Computed values

Q: What does HSE give for Ca on Hf's site next to Nb on Hf's site in monoclinic HfO2 [P21/c] (in its lowest form at each charge) (remark: the supercell may bias an open shell's anisotropy; not checked against measurements)?
A: The change in defect formation energy at -1.5% volumetric strain under hydrostatic deformation, charge state -2, Fermi level at the VBM is 144 meV, the change in defect formation energy at +1.5% volumetric strain under hydrostatic deformation, charge state -2, Fermi level at the VBM is -122 meV, the ΔE_form (-2% biaxial strain, (001) plane, q = -2, EF at VBM) is 418 meV, the ΔE_form (+2% biaxial strain, (001) plane, q = -2, EF at VBM) is -365 meV, the ΔEf (q = -2, EF = E_VBM) at -1% strain under uniaxial stress along [100] is 121 meV and the ΔEf (q = -2, EF = E_VBM) at +1% strain under uniaxial stress along [100] is -124 meV.

Q: What does HSE give for the Pd-H pair (Pd(Si)–Hᵢ) in diamond cubic Si [No. 227] (in its lowest form at each charge)?
A: The change in defect formation energy at -1.5% volumetric strain under hydrostatic deformation, charge state 0 is 8 meV, the change in defect formation energy at +1.5% volumetric strain under hydrostatic deformation, charge state 0 is -10 meV, the E_f(ε) − E_f(0) for charge state q = 0, biaxial strain ε = -2% in the (001) plane, most favorable orientation is -169 meV, the change in defect formation energy at -1% strain under uniaxial stress along [110] for charge state 0, most favorable orientation is -78 meV and the change in defect formation energy at +1% strain under uniaxial stress along [110] for charge state 0, most favorable orientation is -104 meV.

Task: estimate the HSE result for Mg on Ga's site next to a vacancy of Ga in zinc-blende GaP [F-43m] (in its lowest form at each charge) (remark: not checked against measurements).
Answer: change in defect formation energy at -1.5% volumetric strain under hydrostatic deformation, charge state -2, Fermi level at the VBM -126 meV, change in defect formation energy at +1.5% volumetric strain under hydrostatic deformation, charge state -2, Fermi level at the VBM 104 meV, ΔEf at -2% biaxial strain in the (001) plane, lowest-energy defect orientation, q = -2, EF = E_VBM -673 meV, ΔEf at +2% biaxial strain in the (001) plane, lowest-energy defect orientation, q = -2, EF = E_VBM -284 meV, strain-induced shift in formation energy for the lowest-energy defect orientation, uniaxial stress along [110], -1% strain, q = -2, EF = E_VBM -356 meV and strain-induced shift in formation energy for the lowest-energy defect orientation, uniaxial stress along [110], +1% strain, q = -2, EF = E_VBM -87 meV

Task: estimate the HSE result for S on N's site next to a vacancy of Ga in wurtzite GaN [P63mc] (in its lowest form at each charge) (remark: not checked against measurements).
Answer: change in defect formation energy at -1.5% volumetric strain under hydrostatic deformation, charge state -1, Fermi level at the VBM 166 meV, change in defect formation energy at +1.5% volumetric strain under hydrostatic deformation, charge state -1, Fermi level at the VBM -179 meV, ΔE_form (-2% biaxial strain, (001) plane, q = -1, EF at VBM) 147 meV, ΔE_form (+2% biaxial strain, (001) plane, q = -1, EF at VBM) -417 meV, strain-induced shift in formation energy for the lowest-energy defect orientation, uniaxial stress along [100], -1% strain, q = -1, EF = E_VBM -34 meV and strain-induced shift in formation energy for the lowest-energy defect orientation, uniaxial stress along [100], +1% strain, q = -1, EF = E_VBM -96 meV

Task: estimate the HSE result for Cd on In's site next to P on In's site in zinc-blende InP [F-43m] (in its lowest form at each charge).
Answer: change in defect formation energy at -1.5% volumetric strain under hydrostatic deformation, charge state 0 -80 meV, change in defect formation energy at +1.5% volumetric strain under hydrostatic deformation, charge state 0 72 meV, E_f(ε) − E_f(0) for charge state q = 0, biaxial strain ε = -2% in the (001) plane, most favorable orientation -136 meV, E_f(ε) − E_f(0) for charge state q = 0, biaxial strain ε = +2% in the (001) plane, most favorable orientation 53 meV, change in defect formation energy at -1% strain under uniaxial stress along [110] for charge state 0, most favorable orientation -57 meV and change in defect formation energy at +1% strain under uniaxial stress along [110] for charge state 0, most favorable orientation -13 meV

Task: estimate the HSE result for a substitutional vanadium impurity at the Sn site in rutile SnO₂ (in its lowest form at each charge) (remark: the supercell may bias an open shell's anisotropy; not checked against measurements).
Answer: change in defect formation energy at -1.5% volumetric strain under hydrostatic deformation, charge state 0 -145 meV, change in defect formation energy at +1.5% volumetric strain under hydrostatic deformation, charge state 0 138 meV, E_form(ε_biax = -2%) − E_form(ε_biax = 0), (001) plane, q = 0 -237 meV, E_form(ε_biax = +2%) − E_form(ε_biax = 0), (001) plane, q = 0 194 meV, formation energy relative to the unstrained crystal at -1% strain under [100] uniaxial stress, defect charge 0 -22 meV and formation energy relative to the unstrained crystal at +1% strain under [100] uniaxial stress, defect charge 0 23 meV

Q: What does HSE give for the Ge-Li pair (Ge(Si)–Liᵢ) in low quartz (SiO₂) (in its lowest form at each charge) (remark: not checked against measurements)?
A: The change in defect formation energy at -1.5% volumetric strain under hydrostatic deformation, charge state +1, Fermi level at the VBM is 18 meV, the change in defect formation energy at +1.5% volumetric strain under hydrostatic deformation, charge state +1, Fermi level at the VBM is -11 meV, the ΔE_form (-2% biaxial strain, (001) plane, q = +1, EF at VBM) is 61 meV, the ΔE_form (+2% biaxial strain, (001) plane, q = +1, EF at VBM) is -26 meV, the strain-induced shift in formation energy for the lowest-energy defect orientation, uniaxial stress along [100], -1% strain, q = +1, EF = E_VBM is 2 meV and the strain-induced shift in formation energy for the lowest-energy defect orientation, uniaxial stress along [100], +1% strain, q = +1, EF = E_VBM is -9 meV.

Q: What does HSE give for the Al-Mg pair (Al(C)–Mg(C)) in diamond (C) (in its lowest form at each charge)?
A: The change in defect formation energy at -1.5% volumetric strain under hydrostatic deformation, charge state 0 is 721 meV, the change in defect formation energy at +1.5% volumetric strain under hydrostatic deformation, charge state 0 is -709 meV, the E_f(ε) − E_f(0) for charge state q = 0, biaxial strain ε = -2% in the (001) plane, most favorable orientation is 1585 meV, the E_f(ε) − E_f(0) for charge state q = 0, biaxial strain ε = +2% in the (001) plane, most favorable orientation is -1742 meV, the change in defect formation energy at -1% strain under uniaxial stress along [110] for charge state 0, most favorable orientation is 262 meV and the change in defect formation energy at +1% strain under uniaxial stress along [110] for charge state 0, most favorable orientation is -602 meV.

Q: What does HSE give for Sr on La's site next to a vacancy of O in hexagonal La2O3 [P-3m1] (in its lowest form at each charge) (remark: the supercell may bias an open shell's anisotropy; not checked against measurements)?
A: The change in defect formation energy at -1.5% volumetric strain under hydrostatic deformation, charge state 0 is 59 meV, the change in defect formation energy at +1.5% volumetric strain under hydrostatic deformation, charge state 0 is -70 meV, the E_form(ε_biax = -2%) − E_form(ε_biax = 0), (001) plane, q = 0 is 174 meV, the E_form(ε_biax = +2%) − E_form(ε_biax = 0), (001) plane, q = 0 is -206 meV, the change in defect formation energy at -1% strain under uniaxial stress along [100] for charge state 0, most favorable orientation is 12 meV and the change in defect formation energy at +1% strain under uniaxial stress along [100] for charge state 0, most favorable orientation is -26 meV.

Task: estimate the HSE result for the F-F pair (F(O)–F(O)) in theta-Al₂O₃ (in its lowest form at each charge) (remark: the supercell may bias an open shell's anisotropy; not checked against measurements).
Answer: change in defect formation energy at -1.5% volumetric strain under hydrostatic deformation, charge state -1, Fermi level at the VBM 172 meV, change in defect formation energy at +1.5% volumetric strain under hydrostatic deformation, charge state -1, Fermi level at the VBM -172 meV, ΔE_form (-2% biaxial strain, (001) plane, q = -1, EF at VBM) 104 meV, ΔE_form (+2% biaxial strain, (001) plane, q = -1, EF at VBM) -129 meV, ΔEf (q = -1, EF = E_VBM) at -1% strain under uniaxial stress along [100] 32 meV and ΔEf (q = -1, EF = E_VBM) at +1% strain under uniaxial stress along [100] -30 meV

Q: What does HSE give for the Ge-Mg pair (Ge(In)–Mg(In)) in cubic In₂O₃ (in its lowest form at each charge) (remark: not checked against measurements)?
A: The change in defect formation energy at -1.5% volumetric strain under hydrostatic deformation, charge state 0 is -247 meV, the change in defect formation energy at +1.5% volumetric strain under hydrostatic deformation, charge state 0 is 230 meV, the E_f(ε) − E_f(0) for charge state q = 0, biaxial strain ε = -2% in the (001) plane, most favorable orientation is -342 meV, the E_f(ε) − E_f(0) for charge state q = 0, biaxial strain ε = +2% in the (001) plane, most favorable orientation is 291 meV, the change in defect formation energy at -1% strain under uniaxial stress along [110] for charge state 0, most favorable orientation is -83 meV and the change in defect formation energy at +1% strain under uniaxial stress along [110] for charge state 0, most favorable orientation is 30 meV.

Task: estimate the HSE result for the P-vacancy pair (P(Ge)–V(Ge)) in alpha-quartz GeO₂ (in its lowest form at each charge) (remark: depends on the cell's size; not checked against measurements).
Answer: change in defect formation energy at -1.5% volumetric strain under hydrostatic deformation, charge state -1, Fermi level at the VBM -140 meV, change in defect formation energy at +1.5% volumetric strain under hydrostatic deformation, charge state -1, Fermi level at the VBM 137 meV, ΔE_form (-2% biaxial strain, (001) plane, q = -1, EF at VBM) -394 meV, ΔE_form (+2% biaxial strain, (001) plane, q = -1, EF at VBM) 362 meV, strain-induced shift in formation energy for the lowest-energy defect orientation, uniaxial stress along [100], -1% strain, q = -1, EF = E_VBM -169 meV and strain-induced shift in formation energy for the lowest-energy defect orientation, uniaxial stress along [100], +1% strain, q = -1, EF = E_VBM -50 meV

Q: What does HSE give for the Be-F pair (Be(Si)–Fᵢ) in 4H-SiC (in its lowest form at each charge) (remark: not checked against measurements)?
A: The change in defect formation energy at -1.5% volumetric strain under hydrostatic deformation, charge state -1, Fermi level at the VBM is 176 meV, the change in defect formation energy at +1.5% volumetric strain under hydrostatic deformation, charge state -1, Fermi level at the VBM is -175 meV, the ΔE_form (-2% biaxial strain, (001) plane, q = -1, EF at VBM) is -67 meV, the ΔE_form (+2% biaxial strain, (001) plane, q = -1, EF at VBM) is -160 meV and the strain-induced shift in formation energy for the lowest-energy defect orientation, uniaxial stress along [100], -1% strain, q = -1, EF = E_VBM is -78 meV.